An O atom (bonded to 3 In and 1 Ga at 2.02 to 2.25 Å) in amorphous In-Ga-Zn oxide (In:Ga:Zn = 3:2:1) (defect-free, quenched sample 4) was studied in HSE06 on r2SCAN geometries (remark: such values missed their lab check; a learned potential made the glass), where its ¹⁷O quadrupolar coupling constant C_Q equals -2.36 MHz.
The band of the rock of NH2 bonded to Si (4 modes per cell) at the reacting site before the step Ru(chd)(CO)3 → Ru(chd)(CO)2* + CO (chd = 1,3-cyclohexadiene) on β-Si3N4(0001) covered with NH2 (6.0 nm⁻²) and NH (6.0 nm⁻²) (in-plane cell area of 1.5 nm²) was studied in rev-vdW-DF2 (remark: not checked against measurements; less sure, as it couples to atoms that were held), where its per-cell infrared absorption intensity for light polarized normal to the surface equals 5.0 km/mol.